Simulation summary

At the r2SCAN+U level, BaMn2O4 in P21/c shows an average volume per atom of 14.3 Å3/atom.
At the HSE06 hybrid DFT level, As$_{2}$CaO$_{6}$ in P$\bar{3}$1m shows a calculated direct band gap of 6.09 eV.
According to r2SCAN meta-GGA, CuCdAlTe$_{3}$ (copper cadmium aluminum telluride) in C222$_{1}$ (temperature: 300) has a lattice thermal conductivity κ$_{L}$ in the c direction at 300 K from the phonon BTE with the r2SCAN functional of 4.99 W m⁻¹ K⁻¹.
According to G₀W₀@r2SCAN (with r2SCAN's spin-orbit coupling added), CsHg$_{2}$I$_{5}$ (cesium mercury iodide) in P2$_{1}$/m has a calculated direct QP gap (G₀W₀+SOC) of 2.80 eV and a calculated difference between the direct and fundamental band gaps (G0W0+SOC) of 0.00 eV.
According to r2SCAN meta-GGA, the (210) surface of LaBO3 in Pnma has a surface energy γ of 0.84 J/m2.
According to perturbation theory (r2SCAN), Cu$_{2}$Ga$_{2}$STe$_{3}$ in C2 has a high-frequency dielectric constant used as input to AMSET of 10.7.
At the r2SCAN meta-GGA level, Ta5S2 in I4/mmm shows a principal plasma energy ratio ħω_p,mid/ħω_p,max of 1, a solar absorptance of a flat surface of 42 %, a daylight transmittance at a film thickness of 10 nm of 23 %, a −Re(ε)/Im(ε) at a wavelength of 633 nm of 0.00, an optical reflectance for 633 nm light of 55 % and a reflectance difference between polarizations at 633 nm of 8 points.
According to HSE06 with independent particles, at 589 nm, NiPdF$_{6}$ (nickel palladium fluoride) in R$\bar{3}$ (wavelength: 589) has a n at 589 nm (HSE06, for ħω < direct E$_{g}$) of 1.95 and an optical birefringence at λ = 589 nm calculated from HSE06 bands (provided ħω is below the direct bandgap) of 0.043.
At the Boltzmann equation in r2SCAN, with K's mass set to 137.3 level, KLa2NbO6 in C2/m (temperature: 300, mass of: K, mass: 137.3) shows an average lattice thermal conductivity at 300 K (BTE, r2SCAN) with the atomic mass of one element changed of 3.32 W m⁻¹ K⁻¹, a maximum directional κ$_{L}$ at 300 K from the r2SCAN phonon Boltzmann transport equation with one element's mass modified of 3.88 W m⁻¹ K⁻¹, a lowest directional κ$_{L}$ at 300 K (r2SCAN, phonon BTE, mass of one element altered) of 2.83 W m⁻¹ K⁻¹, a ratio of maximum to minimum directional lattice thermal conductivity at 300 K from the Boltzmann transport equation with r2SCAN and an altered atomic mass for one element of 1.37, an isotopically pure average lattice thermal conductivity at 300 K (r2SCAN, BTE, one element's mass changed) of 3.33 W m⁻¹ K⁻¹ and a mean fractional linewidth ⟨Γ/ω⟩ at T = 300 K from the phonon BTE (r2SCAN, one element assigned a different mass) of 2.45 %.
According to r2SCAN0, yavapaiite-type BaGeO$_{8}$P$_{2}$ in C2/m (remark: without LO-TO splitting) has a highest optical phonon frequency at Γ of 1241 cm⁻¹.
According to r2SCAN meta-GGA, the (210) surface of SrCaPb in Pnma has a surface energy γ of 0.69 J/m2.
According to r2SCAN+rVV10, wurtzite TeZn in P6$_{3}$mc has a max. k_t² of 0.1 %, a d$_{33}$,max of 1.0 pC/N, a maximum longitudinal piezoelectric stress coefficient of 0.10 C/m2, a largest thin-film transverse piezoelectric coefficient e31,f of 0.02 C/m2, a maximum longitudinal piezoelectric voltage coefficient of 11.4 mV m/N and a maximum piezoelectric energy-harvesting FOM (e$_{31}$,f)²/(ε_0ε_r) of 0.0 GPa.
According to HSE06 with spin-orbit coupling, on the junction's k-mesh, RbCu$_{5}$S$_{3}$ (rubidium copper sulfide) in Pmma has a calculated energy gap E$_{g}$ of the crystal forming the junction (spin-orbit interaction included) of 1.12 eV.
According to r2SCAN+rVV10, Ir$_{7}$Pt intermetallic in Fm$\bar{3}$m has a shear modulus of 221 GPa and an E of 555 GPa.
At the derived from AMSET without the carriers' screening of phonons (r2SCAN's bands fitted to HSE06's, with spin-orbit coupling), and from the phonons' Boltzmann equation (r2SCAN+U) level, Sc$_{2}$MoO$_{6}$ (scandium molybdenum oxide) in P4$_{2}$/mnm shows a dimensionless figure of merit at 900 K, optimised over electron concentration, with the phonon thermal conductivity scaled from 300 K of 0.0701.
At the r2SCAN, from the Fermi surface level, MoPt2-type VPt2 in Immm shows a direction-averaged plasma frequency of 4.26 eV.
At the r2SCAN, for the best-conducting or the mean polarisation level, Sc2Hf3Ge4 in P21/c (remark: above a zero of ε1 at 0.96 eV that is too damped to count) shows a first plasmon energy E$_{p}$ (best-conducting or mean polarisation) of 17.31 eV.
According to r2SCAN meta-GGA, Mg$_{14}$CdBi intermetallic in P$\bar{6}$m2 has a density ρ of 3.02 g/cm³, an E$_{hull}$ (compound itself excluded from the hull) of 41 meV atom⁻¹, an atomization energy per atom of 1.74 eV/atom and a N(E$_{F}$) of 0.35 per eV per atom.
At the DFT-LDA level, SiTe$_{2}$ in P$\bar{3}$m1 shows an incompressibility of 31 GPa.
At the r2SCAN meta-GGA level, α-O$_{8}$V$_{2}$Zn$_{3}$ shows a static ε$_{r}$ of 13.1.
At the r2SCAN meta-GGA level, MgIrF6 in R-3 (remark: the magnetic order is undecided) shows a total magnetic moment per atom of 0.12 μB per atom.
According to GGA-PBEsol, BaSn2Bi in Cm has an incompressibility of 37 GPa.
According to rev-vdW-DF2, AsInTe in Pnma has a total magnetic moment per atom of 0.00 μB per atom.
At the r2SCAN meta-GGA level, the (10$\bar{1}$) face of Na$_{3}$O$_{4}$Sb in P2/c shows a VBM depth below vacuum of 5.38 eV.